DFT results

Ti4C2AsP in P-6m2, (11-20) surface, film 7.8 angstroms in thickness by v2-sregTM -> E_vac − EF 4.27 eV
Mg3RhCu2, (110)-oriented film, about 9 Å thick, with silver in place of the outermost magnesium by HSE06 hybrid DFT -> E_vac − EF 4.49 eV